Computed values

formula & space group & case & theory & remark & result \\
\hline
Tl2Ga2Se2TeS & Fmm2 & - & DFT (PBE) & - & theoretical E_gap 0.29 eV \\
Sc2SeTe2 & - & neutral selenium vacancy in a sheet, 35-atom host supercell & HSE03 & - & theoretical largest energy gap near the Fermi level 1.044 eV; theoretical energy separation between the highest filled and lowest empty states 0.216 eV; M_tot per cell 0.000 μ_B; largest atomic spin magnetic moment 0.000 μ_B \\
H4MgZnO4 & C2/m & - & MACE-MPA-0+D3(BJ) (machine-learned potential) & - & modulus of rigidity (Hill average) 42.84 GPa; E_VRH 107.0 GPa; highest Γ-point phonon frequency of the simulation cell 3733 cm-1; ΔH_mix relative to H2ZnO2 (P-3m1) and H2MgO2 (P-3m1) 0.817 meV atom⁻¹; ν (Hill average) 0.249 \\
MgSn2O5 & Cmcm & (001) slab, 15.3 Å thick film & HSE06@PBE & - & ionization energy 7.88 eV \\
MgZn2O3 & P3m1 & (11-20) slab, 9.7 Å thick film & DFT (PBE) & - & EA 3.96 eV \\
CdI2-type PdTe2 & - & (10-10) slab, 10.6 Å thick film & WC & - & WF 4.80 eV \\
cubic Laves phase YAl2 & - & silicon atom occupying an aluminum lattice site, 1/16 substitution & r2SCAN meta-GGA & - & near-Fermi-level density of states (DOS, window half-width ≈ 0.4 eV) 0.424 states/eV per atom \\
Cs2YAgF6 & Fm-3m & - & r2SCAN meta-GGA & - & length of lattice vector a 9.222 Å \\
B20 MnSi & - & (001) slab, 8.9 Å thick film & DFT (PBEsol) & - & WF 4.34 eV \\
1T-VTe2 & P-3m1 & sheet, 1 layer & MACE-MPA-0 (machine-learned potential) & doubtful: it includes the strain energy of another functional's geometry & heat of formation -0.34 eV atom⁻¹ \\
NiAs-type PdTe & - & - & DFT-LDA & - & near-Fermi-level density of states (DOS, window half-width ≈ 0.4 eV) 0.514 states/eV per atom \\
GaBi & - & (110) film, thickness ~9 Å, As replacing the outermost Bi atoms & DFT (PBE) & - & EA 4.27 eV \\